First-principles data

Compound	Symmetry	Method	Result
BaCe2ZnS5	I4/mcm	DFT-r2SCAN	density of states effective mass for electrons 0.60 m₀; effective DOS Nc (T = 300 K) 1.2e+19 cm^-3; gap to the next-higher conduction band in the same spin channel 0.17 eV; separation between Ec↑ and Ec↓ 0.32 eV; hole mass 29 m₀; hole density-of-states effective mass 8.0 m₀
MnLaSbO6	P312	r2SCAN+U	density of states effective mass for electrons 8.9 m₀; effective DOS Nc (T = 300 K) 6.6e+20 cm^-3; gap to the next-higher conduction band in the same spin channel 0.07 eV; hole mass 6.6 m₀; hole density-of-states effective mass 6.3 m₀; effective density of states in the valence band at 300 K 4e+20 cm^-3
vaterite-type yttrium orthoborate	C2/c	DFT-r2SCAN	density of states effective mass for electrons 2.5 m₀; effective DOS Nc (T = 300 K) 1e+20 cm^-3; energy separation between the two lowest conduction bands 0.10 eV; hole mass 3.6 m₀; hole density-of-states effective mass 9.5 m₀; effective density of states in the valence band at 300 K 7.4e+20 cm^-3
BaAuPuTe3	Cmcm	r2SCAN+rVV10	density of states effective mass for electrons 7.3 m₀; effective DOS Nc (T = 300 K) 4.9e+20 cm^-3; gap to the next-higher conduction band in the same spin channel 0.00 eV; separation between Ec↑ and Ec↓ 0.76 eV; hole mass 0.69 m₀; hole density-of-states effective mass 0.45 m₀
Sr3LaFe2O8	Amm2	r2SCAN+U	density of states effective mass for electrons 0.91 m₀; effective DOS Nc (T = 300 K) 2.2e+19 cm^-3; gap to the next-higher conduction band in the same spin channel 1.61 eV; hole mass 3.3 m₀; hole density-of-states effective mass 3.5 m₀; effective density of states in the valence band at 300 K 1.7e+20 cm^-3
CuCNH2S2	P212121	DFT-r2SCAN	density of states effective mass for electrons 3.4 m₀; effective DOS Nc (T = 300 K) 1.6e+20 cm^-3; energy separation between the two lowest conduction bands 0.17 eV; hole mass 2.7 m₀; hole density-of-states effective mass 4.0 m₀; effective density of states in the valence band at 300 K 2e+20 cm^-3
ZnSc2Se4O12	Pc	DFT-r2SCAN	density of states effective mass for electrons 6.8 m₀; effective DOS Nc (T = 300 K) 4.5e+20 cm^-3; energy separation between the two lowest conduction bands 0.00 eV; hole mass 21 m₀; hole density-of-states effective mass 16 m₀; effective density of states in the valence band at 300 K 1.6e+21 cm^-3
GaInO3	R-3	DFT-r2SCAN	density of states effective mass for electrons 0.22 m₀; effective DOS Nc (T = 300 K) 2.5e+18 cm^-3; energy separation between the two lowest conduction bands 3.87 eV; hole mass 2.7 m₀; hole density-of-states effective mass 12 m₀; effective density of states in the valence band at 300 K 1e+21 cm^-3
TiCu2BaS4	I222	DFT-r2SCAN	density of states effective mass for electrons 1.8 m₀; effective DOS Nc (T = 300 K) 6.3e+19 cm^-3; energy separation between the two lowest conduction bands 0.13 eV; hole mass 0.63 m₀; hole density-of-states effective mass 0.70 m₀; effective density of states in the valence band at 300 K 1.5e+19 cm^-3
AlInNa2S4	I-4	r2SCAN+rVV10	density of states effective mass for electrons 0.34 m₀; effective DOS Nc (T = 300 K) 4.9e+18 cm^-3; energy separation between the two lowest conduction bands 1.20 eV; hole mass 1.1 m₀; hole density-of-states effective mass 1.1 m₀; effective density of states in the valence band at 300 K 3e+19 cm^-3
Rb4OTe	Cmcm	r2SCAN+rVV10	density of states effective mass for electrons 0.31 m₀; effective DOS Nc (T = 300 K) 4.4e+18 cm^-3; energy separation between the two lowest conduction bands 0.90 eV; hole mass 8.9 m₀; hole density-of-states effective mass 7.3 m₀; effective density of states in the valence band at 300 K 4.9e+20 cm^-3
KGdC2O6	C2/c	DFT-r2SCAN	density of states effective mass for electrons 43 m₀; effective DOS Nc (T = 300 K) 7.1e+21 cm^-3; gap to the next-higher conduction band in the same spin channel 0.01 eV; hole mass 4.0 m₀; hole density-of-states effective mass 5.5 m₀; effective density of states in the valence band at 300 K 3.2e+20 cm^-3